Simulation summary

compound; space group; method; result
rhombohedral AsB2In3Sb4; R3m; SG4; DOS near E_F (about ±0.2 eV) 0.199 states/eV per atom
rhombohedral BiSbSnZn; R3m; DFT (PBEsol); "DOS near E_F (about ±0.2 eV) 0.190 states/eV per atom; average band velocity magnitude at E_F 5.766 10⁵ m/s; Hill-averaged shear modulus G_H 15.55 GPa; VRH Young's modulus 41.53 GPa; C11 67.29 GPa; C12 37.82 GPa"